{"compound": "F-43m YNiSb(110) on Pm-3m SrTiO3(110)", "method": "r2SCAN+rVV10", "work of interfacial separation [J/m^2]": 1.63, "minimum distance across the interface d_min [Å]": 1.98, "potential step due to the interface dipole [eV]": -0.184}
{"compound": "Ir (111) bonded to LiCl (001)", "method": "r2SCAN+rVV10", "remark": "this method failed a lab check: a work of adhesion's change between two substrates", "work of separation (WoS) [J/m^2]": 0.450, "interfacial work of adhesion (bounded above by 2γ of the metal) [J/m^2]": 0.447, "angle of contact [°]": 148}